{"compound": "BaZnCr2O8", "space_group": "R-3", "system": "neutral Ba vacancy, 48-atom cell, from the pure elements", "method": "r2SCAN meta-GGA", "E_form [eV]": 11.64}
{"compound": "LaRhNiGa2", "space_group": "P4/nmm", "system": "(100) facet, 6.4 Å slab", "method": "MACE-MPA-0 (machine-learned potential)", "specific surface energy [J/m²]": 1.13}